Computed values

diamond cubic Si [Fd-3m], C on Si's site next to a vacancy of Si, net spin 1 μB at charge +1 and 0 μB at charge 0 by HSE06 hybrid DFT (remark: the spin is unsure; may be a broken-symmetry spin state) → mass-weighted displacement ΔQ between charge states +1 and 0 3.82 amu^½ Å, largest atomic displacement between the +1 and 0 charge states 0.38 angstrom
amorphous indium gallium zinc oxide with an atomic ratio of In:Ga:Zn = 10:1:1, O atom (bonded to 3 In at 2.09 to 2.14 Å), sample 3, generated by quenching, no defect introduced by HSE06 on r²SCAN geometries (remark: such values missed their lab check; a learned potential made the glass) → ¹⁷O QCC (C_Q) 5.09 MHz
β-Si3N4(0001) with 6.0 × 10¹⁴ cm⁻² OH and 6.0 × 10¹⁴ cm⁻² NH, reaction MoO2Br2 → MoO2Br2(HO)* (in which the surface's Si-O bond parts, with what it took from the surface in brackets), cell footprint 1.50 nm², gas pressure set to 10 Pa by transition-state theory on HSE06-D3(BJ)//r²SCAN+rVV10 (remark: r2SCAN+rVV10 missed its lab check on sticking probabilities; the slab has a lower form; with estimated vibrations) → log10[k(250 °C)/s⁻¹] for the adsorbed precursor state reacting -1.4
Cl2 adsorbate on the clean (0001) surface of cobalt, coverage 1.19 per nm², reacted: split into 2 × Cl (on Co), 1 Cl-Cl bond opened by r²SCAN+rVV10 → change in nonlocal dispersion energy on adsorption -0.34 eV
gas-phase reaction Cu(hfac)2(OMe2) → Cu(hfac)2 + Me2O, hfac: hexafluoroacetylacetonato by a collision-limit estimate on PBE0-D3(BJ) (remark: not checked against measurements; at the collision or kT/h limit) → maximum possible log10 k∞ at 300 °C, k∞ in s⁻¹ 13.1
interstitial O2 in a-InGaZnO with In:Ga:Zn = 2:1:1, site next to a void, relaxing at q = 0 to triplet O2 with one O–Zn bond of 2.49 Å and no metal bond on the other O by HISS (remark: a learned potential made the glass; not checked against measurements, and a related check on crystals missed; one site in one model) → transition level ε(0/-) measured down from the CBM 0.84 eV
Pt [Fm-3m], fully relaxed (111)[11-2] shear deformation by DFT (PBEsol) (remark: sensitive to the electronic smearing) → true (Cauchy) shear stress when sheared by 1.4% 0.74 GPa, true (Cauchy) shear stress when sheared by 3.5% 1.50 GPa, true (Cauchy) shear stress when sheared by 4.4% 1.68 GPa, true (Cauchy) shear stress when sheared by 5.2% 1.76 GPa, true (Cauchy) shear stress when sheared by 5.8% 1.78 GPa, true (Cauchy) shear stress when sheared by 7% 1.71 GPa
Ca-doped t-ZrO2 (P42/nmc) with 3.12% cation substitution, 1.56% charge-compensating and 1.56% uncompensated O vacancies per O site, 0 GPa, Zr31CaO62 quasirandom supercell, single configuration by r²SCAN+rVV10 → crystal density 5.968 g/cc, ω_eff of the polar phonons 213 cm^-1
underdense amorphous InGaZnO4 of density 4.75 g/cm³, Zn atom (bonded to 4 O at 1.85 to 2.03 Å), sample 7, generated by quenching, no defect introduced by LAK on r²SCAN geometries (remark: such values missed their lab check; a learned potential made the glass) → ⁶⁷Zn quadrupole coupling C_Q (eQV_zz/h) -28.7 MHz
amorphous Al2O3 with 7.2 OH/nm², reaction O-H* + Mo(NtBu)2(NMe2)2 → O-Mo(NtBu)2(NMe2)* + HNMe2 (Mo(NtBu)2(NMe2)2 = bis(tert-butylimido)bis(dimethylamido)molybdenum) at a full inhibitor layer of bis(dimethylamino)dimethylsilane (bound by SiMe2(NMe2)2 + H* → SiC4H12N* + C2H7N; 1.8 per nm²), less one molecule per cell,, 1.11 nm² supercell by ωB97M-V//r²SCAN+rVV10 (remark: not checked against measurements; one patch of a glass that a learned potential made; the slab has a lower form) → reaction energy before product desorption, relative to the separated reactants -1.89 eV, reaction energy including product desorption, relative to the separated reactants -1.60 eV
rutile TiO2 with 1 Si for Ti in 8 formula units, (110) film at +2% biaxial strain, space group C2 by r²SCAN+rVV10 (remark: not checked against measurements; for one orientation of the dopants) → mean Ti–X distance (X = bonded atom) 1.960 angstrom, shortest Ti–ligand distance 1.852 angstrom, effective coordination number of Ti 5.8, maximum Ti displacement from the ideal position 0.12 angstrom, mean Si–X distance (X = bonded atom) 1.775 angstrom, shortest Si–ligand distance 1.726 angstrom
non-crystalline In-Ga oxide of metal composition In:Ga = 1:1, In atom (bonded to 6 O at 2.07 to 2.52 Å), sample 2, generated by quenching, no defect introduced by HSE06 on r²SCAN geometries (remark: such values missed their lab check, which had only other elements; a learned potential made the glass) → ¹¹⁵In quadrupole coupling C_Q (eQV_zz/h) 158 MHz
free pair of neutral chlorine and chromium atoms, state: lowest found, energy reference: free atoms by scalar-relativistic r²SCAN (remark: not checked against measurements) → pair interaction energy at an interatomic distance of 1.8 Å -2.220 eV, pair interaction energy at an interatomic distance of 2 Å -3.642 eV
gas-phase reaction between SiH2Cl2 and CF3 yielding SiHCl2 and CHF3 by abstraction by CCSD(T)//ωB97X-D3(BJ) (remark: the same calculation in ωB97M-V missed its lab check on activation energies) → enthalpy barrier at 298 K with respect to the free reactants on the doublet potential energy surface 26.9 kJ mol⁻¹
an isolated pair of neutral F and Sb atoms, lowest electronic state found, relative to the separate atoms by scalar-relativistic ωB97M-V (remark: not checked against measurements) → pair interaction energy at an interatomic distance of 1.1 Å 43.59 eV, pair interaction energy at an interatomic distance of 1.2 Å 24.00 eV, pair interaction energy at an interatomic distance of 1.3 Å 11.98 eV, pair interaction energy at an interatomic distance of 1.4 Å 4.725 eV, pair interaction energy at an interatomic distance of 1.5 Å 0.430 eV, pair interaction energy at an interatomic distance of 1.6 Å -2.035 eV
hydroxylated monoclinic HfO2(-111), with 2.3 terminal OH and 2.3 bridging OH per nm², O atom (in C5MoO5; bonded to C; O-C 1.14 Å; one of 2 alike) of the adsorbed product of the step Mo(CO)6 → Mo(CO)5* + CO, coverage 0.76 per nm² by r²SCAN ΔSCF on r²SCAN+rVV10 geometries (remark: its lab check passed, but had no case like this; the product may have lower forms) → O 1s BE (vs. E_vac of the adsorbate-free surface, one-point calibration to experiment) 538.64 eV, ΔBE(O 1s) vs. the substrate peak 3.44 eV, O 1s BE shift from the substrate line (initial-state part only) 2.78 eV, final-state contribution to the O 1s core-level shift relative to the substrate peak 0.66 eV
surface reaction AlH(CH3)2Br(ads) + TaBr4(ads) → Al(CH3)2Br(ads) + TaHBr4(ads) on Al-terminated Al3Ta(110) by harmonic transition-state theory on RPBE//rev-vdW-DF2 (remark: close to its periodic image, so may depend on the cell's size; the barrier may be too low, as DFT didn't follow the whole path; a much lower path may exist) → log10(k_f/s⁻¹) at 200 °C, per site at unit coverages -17.0, log10(k_f/s⁻¹) at 300 °C, per site at unit coverages -12.0, log10(k_f/s⁻¹) at 400 °C, per site at unit coverages -8.5, log10 k_b (s⁻¹ per site, unit coverages) at 300 °C -9.2
BI adsorbed on Mo(321) by r²SCAN+rVV10//rev-vdW-DF2 (remark: the same calculation in rev-vdW-DF2 missed its lab check; some starts fell apart, so it may be short-lived) → formation energy relative to BH3(g), HI(g) and H2(g) -2.67 eV
C1 (CaF2-type) CoSi2 with Al substituted on Co sites at the Σ11 (113)[1-10] symmetric tilt grain boundary, Co-site substitution at the loosest site, GB area per solute 0.94 nm² by r2SCAN meta-GGA (remark: not checked against measurements) → energy change on moving the solute from a substitutional site in bulk CoSi2 to the segregation site -0.74 eV
non-crystalline In-Zn oxide of metal composition In:Zn = 1:3, Zn atom (neighbours O at 2.00, 2.01 and 2.02 Å; H at 1.67 Å; nearest metal Zn at 2.80 Å; 1.67 Å from the defect) at interstitial H (charge -1; as H on metal; nearest metals Zn at 1.7 Å, Zn at 1.7 Å, Zn at 2.5 Å, Zn at 2.7 Å and Zn at 2.8 Å) by LAK on r²SCAN geometries (remark: such values missed their lab check; a learned potential made the glass; usually not the lowest form at this charge) → ⁶⁷Zn quadrupole coupling C_Q (eQV_zz/h) -16.2 MHz, η (EFG) 0.48
hydrogen abstraction from HCOOH* by acac*, yielding HCOO* and Hacac*, on Ir(211), Hacac: acetylacetone (enol), acac: acetylacetonate by harmonic transition-state theory on optB88-vdW//rev-vdW-DF2 (remark: the same calculation in rev-vdW-DF2 missed its lab check on barriers; the saddle is mainly another motion than the bond's breaking) → log10(k_f/s⁻¹) at 200 °C, per site at unit coverages 8.6, log10(k_f/s⁻¹) at 300 °C, per site at unit coverages 9.2, log10(k_f/s⁻¹) at 400 °C, per site at unit coverages 9.6, log10 k_b (s⁻¹ per site, unit coverages) at 300 °C 5.2
2H-WSe2 [P63/mmc], oxygen atom occupying a selenium lattice site (O(Se)), chemical potentials referenced to the elemental phases by HSE06 hybrid DFT (remark: not checked against measurements) → defect formation enthalpy with the Fermi energy at midgap -1.28 eV, ground-state defect charge for E_F − E_V = E_g/2 0.00 e, defect formation energy of the 0 charge state for E_F at the valence band edge -1.28 eV
a (100) superlattice of rutile TiO2 and HfO2, 5 and 1 cation planes in turn, stress-free, space group P2, the ideal rutile cell's axes, single domain at 0 K and fixed strain by DFT (PBEsol) (remark: the same calculation in r2SCAN+rVV10 missed its lab check; the rutile cell can't hold a distortion that may lower it; functionals disagree on whether it's polar; the cell is polar, so this may be a frozen ferroelectric's response; undoped rutile TiO2 comes out much too soft) → dielectric constant κ normal to the layers, averaged over the field range ±1 MV/cm 91.7, P(1 MV/cm) − P(0) normal to the layers 8.03 μC cm⁻², stored energy density at an out-of-plane field of 1 MV/cm 4.04 J/cm³
anatase TiO2, (101) film at +3% biaxial strain, space group C2/m by DFT-LDA (remark: not checked against measurements) → elastic strain energy relative to the stress-free state 54.8 meV per formula unit, ½(σ_11 + σ_22) in the film plane (positive when tensile) 8.4 GPa
amorphous indium gallium zinc oxide with an atomic ratio of In:Ga:Zn = 1:1:4, Zn atom (neighbours O at 1.86, 1.90 and 2.01 Å; nearest metal Zn at 2.76 Å; 1.89 Å from the defect) at an O vacancy (charge +1; the missing O was bonded to 1 In and 3 Zn; nearest metals Zn at 1.7 Å, Zn at 1.7 Å, Zn at 1.9 Å, In at 2.4 Å and Ga at 3.6 Å) by LAK on r²SCAN geometries (remark: not checked against measurements; a learned potential made the glass; the isotropic part lacks core polarization; this form is never the stable one in HSE06) → contact hyperfine coupling to the Zn-67 nucleus 19.1 MHz, principal ⁶⁷Zn HFCC (smallest in magnitude) 7.7 MHz, ⁶⁷Zn hyperfine principal value (intermediate in magnitude) 19.1 MHz, ⁶⁷Zn hyperfine tensor eigenvalue of greatest magnitude 30.5 MHz
NbCl4 adsorbed on Si-terminated NbSi2(10-12) by r²SCAN+rVV10//rev-vdW-DF2 (remark: the same calculation in rev-vdW-DF2 missed its lab check on binding energies) → harmonic free energy of adsorption at 10 Pa and 200 °C -1.36 eV, harmonic free energy of adsorption at 10 Pa and 300 °C -1.06 eV, harmonic free energy of adsorption at 10 Pa and 400 °C -0.77 eV
CaCu2Si2 [I4/mmm] by LAK (remark: not checked against measurements) → Sharvin conductance per unit area through the (001) plane 0.665 ×10¹⁵ S/m², Sharvin conductance per unit area through the (100) plane 0.559 ×10¹⁵ S/m², Sharvin conductance per unit area through the (110) plane 0.551 ×10¹⁵ S/m², Sharvin conductance per unit area through the (101) plane 0.586 ×10¹⁵ S/m², Sharvin conductance per unit area through the (111) plane 0.565 ×10¹⁵ S/m², mean ballistic G/A, averaged over all planes 0.603 ×10¹⁵ S/m²
reaction Ti(N(CH3)2)2(NH)* + H* → Ti(N(CH3)2)(NH)* + HN(CH3)2* on N/Ti-terminated TiN(100) by optB88-vdW//rev-vdW-DF2 (remark: this method puts whole depositions too far uphill) → reaction energy at infinite separation of the adsorbed species 0.72 eV
gas-phase ion-pair formation e⁻ + NEtMe2 → NEtMe⁺ (rearranged) + CH3⁻ + e⁻, parent molecule: ethyldimethylamine by ωB97M-V//ωB97X-D3(BJ) (remark: not checked against measurements) → 0 K thermochemical limit for the reaction 8.37 eV
Σ13 (31-40)[0001] symmetric tilt grain boundary in hcp Zr by r2SCAN meta-GGA (remark: may depend on the cell's size) → minimum Zr-Zr distance 2.86 angstrom
Cu-substituted Ta(110) with 25% Cu in the first atomic layer by RPBE (remark: the added element's arrangement is assumed) → work function φ 4.2 eV
zinc-blende Si0.5Ge0.5, platinum atom occupying a silicon lattice site (Pt(Si)), atomically ordered alloy, net magnetization 1 μB/cell (q = +1), 2 μB/cell (q = 0) by HSE06 hybrid DFT (remark: the same atoms are lower as another defect; the spin is unsure; such values missed their lab check) → 0 K emission peak width (FWHM) for capture of a CBM electron by the +1 charge state 0.09 eV, emission FWHM at 0 K for hole capture in charge state 0 0.08 eV